First-principles data

diamond cubic elemental silicon, zinc at a substitutional site adjacent to interstitial iron, charge 0, spin 2, about Cs symmetry, nucleus: Si with 4 Si at 2.36 to 2.40 Å and 1 Fe at 2.91 Å, 2.91 Å from the atom with the most spin, mean of 2 alike by DFT-HSE06 (remark: the isotropic part lacks core polarization) → principal ²⁹Si hyperfine value (smallest in size) -5.89 MHz, principal ²⁹Si hyperfine value (middle in size) -5.95 MHz, principal ²⁹Si hyperfine value (largest in size) -7.64 MHz
the gas-phase dissociation ZnEtPh⁻ → ZnPh + C2H5⁻ by ωB97M-V//ωB97X-D3(BJ) (remark: not checked against measurements; the ion is at best metastable) → dissociation energy at 0 K 2.86 eV
gaseous MoOCl(OH), name: chloro(hydroxo)oxomolybdenum by ωB97M-V//ωB97X-D3(BJ) → Mo 4d share of the orbital emptied by vertical ionization 67 %, Cl 3p share of the orbital emptied by vertical ionization 18 %, O 2p share of the orbital emptied by vertical ionization 13 %, root-mean-square radius of the orbital emptied by vertical ionization 1.5 Å
amorphous In-Ga-O with In:Ga = 2:1, O atom (of a hydroxyl; neighbours In at 2.17 Å (which has 6 O), In at 2.21 Å (6 O), In at 2.34 Å (6 O); H at 1.007 Å; 1.01 Å from the defect) at interstitial H (charge -1; as a hydroxyl; nearest metals In at 2.4 Å, In at 2.6 Å, In at 2.7 Å, In at 2.8 Å and Ga at 3.1 Å) by r2SCAN ΔSCF (remark: a learned potential made the glass; metals trap two of the electrons, and in HSE06 such forms are almost never as stable as charge +1; without the cell's charged background, about 0.2 eV higher per unit of positive charge) → core-level O 1s binding-energy shift (relative to its element's mean in the defect-free film) 1.32 eV
S at the Ir(111)/α-quartz SiO2(0001) coincidence interface with O-terminated SiO2, areal solute density 1/0.83 nm⁻², commensurate 13:4 surface cells, θ = 13.9°, ε(SiO2) = -0.4%, -0.4% by DFT-r2SCAN (remark: not checked against measurements; an idealized interface, with no sites tried inside the SiO2; the partner has distorted; the fracture surfaces are metastable; the bare oxygen-rich face may have a lower form) → free-surface segregation energy from a substitutional site in bulk Ir (negative if bound) (solute on the Ir fracture surface) -5.05 eV
MoN (molybdenum mononitride) (space group Pnma), Al impurity, Δμi ≤ 0 and vacancy E_f ≥ 0 as the only bounds on the rich limits, no limits from other compounds by DFT-r2SCAN (remark: not checked against measurements; the perfect host can distort, which makes this less sure; this route is in doubt) → equilibrium activation energy of diffusion as an interstitial, from its most stable site (Mo-rich) 9.05 eV, equilibrium activation energy of diffusion as an interstitial, from its most stable site (N-rich) 10.08 eV
HfO2:(Ta,N) in the polar Pca2₁ phase, 3.12% cation-site Ta and 1.56% anion-site N, zero pressure, one Hf31TaO63N SQS by DFT-HSE06 (remark: not checked against measurements) → lattice constant a 5.244 Å, lattice constant b 5.029 Å, lattice constant c 5.060 Å
Ti(CH3)Cl3 adsorbed on Si/Ti-terminated C54-TiSi2(131) (axes a < b < c) by rev-vdW-DF2 (remark: some starts fell apart, so it may be short-lived) → longest Ti-Cl bond length within the adsorbate 2.63 Å
AlN(10-10) fully covered with Al–NH2 and N–H groups (one adsorbate per top-layer Al or N), band of the Al-N stretch of NH2 bonded to Al (mixed with the motion of the slab's own bonds; 2 modes per cell) at the reacting site before the step N-H* + Hf(NEtMe)4 → N-Hf(NEtMe)3* + HNEtMe, cell area 0.9 nm² by rev-vdW-DF2 → harmonic wavenumber (intensity-weighted mean) 693 cm-1
the gas-phase dissociative ionization e⁻ + SO2(OH) → SO2 + OH⁺ + 2 e⁻ by r2SCAN-D4//ωB97X-D3(BJ) (remark: not checked against measurements) → thermochemical threshold energy at 0 K 14.41 eV
La in place of Zr paired with a vacancy of O at the 180° domain wall on (010) in polar orthorhombic (Pca21) ZrO2, with the tetragonal pattern reversed and the polar layers in register, which is locally Pbca, charge +1, defect at (0, 0, 0) and (0.25, -0.25, 0.25) of the non-polar parent's cell, 3-fold O site, one defect per 54 Å² of wall by r2SCAN+rVV10 (remark: not checked against measurements; the defect's form is only metastable; uncorrected for its images' field, which can attract the wall) → binding energy to the wall (positive if they attract) 0.072 eV, size of its energy difference between the two domains 0.001 eV
initially bare m-ZrO2(-111) after substitution of 5.3 O/nm² by 2 F per O removed, 1.33 nm² surface cell by r2SCAN+rVV10 → highest occupied level of the slab (relative to vacuum) -8.69 eV, lowest unoccupied level of the slab (relative to vacuum) -4.59 eV
decomposition of adsorbed SiH to H and Si adatoms over nickel-terminated delta-Ni2Si(100) (lattice constants ordered b < a < c) by harmonic transition-state theory on optB88-vdW//rev-vdW-DF2 (remark: the same calculation in rev-vdW-DF2 missed its lab check on barriers; the surface itself rearranges) → log10 of the backward rate constant in s⁻¹ (300 °C, per site at unit coverages) 10.8
bare CoSi2(111), ending in a Si-Co-Si trilayer, surface Co atom (bonded to H and 7 Si; 0.5 Å below the adsorbate-free surface's top heavy atom) beside reacted SiH3(NMe2) (split into C2H8NSi (on Co and Si) and H (on Co and Si)), coverage 0.91 per nm² by RPBE ΔSCF on r2SCAN+rVV10 geometries (remark: its lab check passed, but had no case like this; its calibration, in a metal, may not carry over; other products may be lower) → core-level Co 2p3/2 binding energy (from the Fermi level, calibrated to one measured line) 778.50 eV
aminated monoclinic HfO2(001), with 3.8 bridging NH2 and 3.8 bridging OH per nm², band of the scissor of NH2 bonded to two Hf (4 modes per cell), cell area 1.1 nm² by DFT-PBEsol (remark: not checked against measurements) → infrared intensity (per cell, field normal to the surface) 91 km/mol
β-Si3N4(0001) slab capped with 6.0 NH2/nm² and 6.0 NH/nm², etch step (*N)2SnF2 + H2O(g) → (*N)SnF2(OH) + *NH (H2O breaking the Sn-N back bond; once the site has reacted with 1 HF; Sn in place of the reacting Si atom; the site also has a dative bond to *NH2), 1.50 nm² surface cell by HSE06-D3(BJ)//r2SCAN+rVV10 (remark: r2SCAN+rVV10 missed its lab check on barriers; a higher saddle may lie on the way) → activation barrier (from the adsorbed state) 1.29 eV, transition-state energy (relative to the separated reactants) 0.69 eV, reverse barrier 0.98 eV
amorphous Al2O3 with 7.2 OH per nm², reaction AlMe3 → AlMe2* + Me* (AlMe3 = trimethylaluminium) at a full inhibitor layer of (dimethylamino)trimethylsilane (bound by SiMe3(NMe2) + H* → SiC3H9* + C2H7N; 2.7 per nm²), less one molecule per cell,, 1.11 nm² cell, gas at 10 Pa by transition-state theory on HSE06-D3(BJ)//r2SCAN+rVV10 (remark: not checked against measurements; from a constrained structure, not a true saddle; one patch of a glass that a learned potential made; the slab has a lower form; with estimated vibrations) → log10 of the rate constant of the reaction from the adsorbed state in s⁻¹ (250 °C) -8.1
aqueous equilibrium [HfF6]²⁻ + F⁻ ⇌ [HfF7]³⁻ by ωB97M-V/SMD//B3LYP-D4 with no outer waters (remark: this method missed its lab check; the method's mean absolute error on like measurements is 8.1 log units) → log10 of the binding constant at 25 °C -2.5, standard Gibbs energy of reaction at 25 °C 14.5 kJ/mol
η-AuSn4 (space group Ccce), r2SCAN structure, axes c < a < b by HSE06 + Boltzmann transport with a constant mean free path (remark: not checked against measurements) → transverse orbital magnetoresistance Δρ/ρ (averaged over three axes, with field times mean free path at 100 T nm) 5.1 %, transverse orbital magnetoresistance Δρ/ρ (averaged over three axes, with field times mean free path at 1000 T nm) 91 %, longitudinal orbital magnetoresistance Δρ/ρ (averaged over three axes, with field times mean free path at 100 T nm) 2.3 %, longitudinal orbital magnetoresistance Δρ/ρ (averaged over three axes, with field times mean free path at 1000 T nm) 31 %
gaseous RuBr2⁻, quartet, anion of: ruthenium dibromide by ωB97X-D3(BJ) → Ru-Br distance (center to ligand) 2.443 Å, Br-Ru-Br angle 179 degrees
dried amorphous SiO2 substrate with exposed, strained silicon sites and 1.4 × 10¹⁴ free OH groups per cm², C atom (bonded to 3 H and C) of intact adsorbed BuOH, adsorbate coverage of 0.69 per nm² by r2SCAN ΔSCF on r2SCAN+rVV10 geometries (remark: its lab check passed, but had no case like this; one small patch, and a learned potential made the glass; the surface is metastable, as it has a lower form) → core-level C 1s binding energy (from the vacuum level of the adsorbate-free surface, calibrated to one measured line) 290.55 eV
reaction MoCp(CO)(NO)* → MoCp(NO)* + CO* on Mo(111) by r2SCAN+rVV10//rev-vdW-DF2 (remark: the same calculation in rev-vdW-DF2 missed its lab check; a reactant or product has no intact minimum; further bonds break past the saddle) → activation barrier from the adsorbed reactant 0.06 eV
amorphous In-Ga-O with In:Ga = 1:5, O atom (bonded to 1 In and 2 Ga; 3.63 Å from the defect) at interstitial H (charge -1; as a hydroxyl; nearest metals Ga at 2.3 Å, Ga at 2.4 Å, In at 2.6 Å, Ga at 2.8 Å and Ga at 3.0 Å) by DFT-r2SCAN (remark: not checked against measurements; a learned potential made the glass; metals trap two of the electrons, and in HSE06 such forms are almost never as stable as charge +1; without the cell's charged background, about 0.2 eV higher per unit of positive charge; with the core hole its sign may differ) → initial-state O 1s binding-energy shift (relative to its element's mean in the defect-free film) 0.27 eV, initial-state O 1s binding-energy shift (relative to the same atom without the defect) -0.47 eV
aniline adsorbed on Co(0001), with a full layer of H in fcc hollows, molecular adsorption, coverage 1.19 nm⁻² by r2SCAN+rVV10 → shortest nonbonded distance from adsorbate C to surface Co 3.59 Å, largest change in C-N bond length on adsorption -0.010 Å
amorphous mixed oxide of indium, gallium and zinc in the atomic proportions 1:1:2, 12 non-hydroxyl O atoms (those within 4 Å of the defect) at interstitial H (charge -1; as a hydroxyl; nearest metals Ga at 2.3 Å, Zn at 2.4 Å, Zn at 2.5 Å, Zn at 2.5 Å and In at 3.1 Å) by DFT-r2SCAN (remark: not checked against measurements; a learned potential made the glass; it may ionize in a larger cell; metals trap two of the electrons, and in HSE06 such forms are almost never as stable as charge +1; without the cell's charged background, about 0.2 eV higher per unit of positive charge) → mean initial-state O 1s binding-energy shift (relative to the same atoms without the defect) 0.03 eV
C on O's site in a stack of monoclinic HfO2(010) between W(110) electrodes, 1.4 Å from the electrode's outer plane at interface 1, at a site bonded to 1 Hf + 2 W, 9.4×10¹³ per cm² by DFT-r2SCAN (remark: one site in one model; the defect moves or rebonds away from this site; includes a wider rearrangement of the stack; only its sign was checked against measurements) → shift of the electron barrier (positive if the effective work function rises) 0.04 eV
aqueous oxidation of the Si-H bond of Si(OSiH3)2(SiH3)-H (a cluster model of silicon's native oxide) by HO2⁻, 3 extra explicit H2O, [etchant] = 1 M, multistep oxidation pathway by ωB97M-V/C-PCM//B3LYP-D4 (remark: this method missed its lab check) → Gibbs energy of the reactant complex relative to the separated reactants (25 °C) 33.3 kJ/mol, Gibbs energy of the intermediate relative to the separated reactants (adduct, 25 °C) -16.6 kJ/mol, Gibbs energy of the second transition state relative to the separated reactants (H-O forms, Si-H breaks, O-O breaks and H transfer, 25 °C) 44.4 kJ/mol, Gibbs energy of the product complex relative to the separated reactants (25 °C) -466.7 kJ/mol
bare Ir(111), surface Ir atom (bonded to 9 Ir, and to Cl of the adsorbate; 0.1 Å above the adsorbate-free surface's top heavy atom; one of 2 alike) beside intact adsorbed TaCl5, coverage 0.98 per nm² by r2SCAN+rVV10 → shortest bond length Ir-Ir 2.69 Å, longest bond length Ir-Ir 2.77 Å, bond length Ir-Cl (to the adsorbate) 2.41 Å
gas-phase ligand-exchange reaction CrO2Cl2 + Si2H6 → CrH(O)2Cl + SiH3SiH2Cl by PW6B95-D3(BJ)//ωB97X-D3(BJ) (remark: not checked against measurements) → activation enthalpy at 298 K (from separated reactants, singlet path) 93.8 kJ/mol
rutile-phase TiO2 containing 2 La in place of Ti and 1 vacant O site per 8 formula units, lowest-energy arrangement considered, (101) film with in-plane lattice parameters fixed to those of MoO2, SG P1, axes as in ideal rutile by DFT-PBEsol (remark: not checked against measurements; the rutile cell is probably only metastable; the rutile cell is partly reconstructed; for one orientation of the dopants) → lattice constant a 4.963 Å, lattice constant b 4.888 Å, lattice constant c 3.150 Å, volume per formula unit 36.80 Å³, largest deviation of a cell angle from 90° 13.3 degrees
gaseous In(NHtBu), name: (tert-butylamido)indium by ωB97M-V//ωB97X-D3(BJ) (remark: not checked against measurements) → adiabatic ionization energy 7.16 eV
gaseous TeBr3, name: tellurium tribromide by binary-encounter-Bethe (BEB) theory on Hartree-Fock orbitals with an ωB97M-V threshold (remark: not checked against measurements) → total electron-impact ionization cross section at 70 eV 16.2 Å², total electron-impact ionization cross section at 100 eV 15.0 Å², total electron-impact ionization cross section at 200 eV 11.1 Å², total electron-impact ionization cross section at 500 eV 6.17 Å², total electron-impact ionization cross section at 1000 eV 3.65 Å²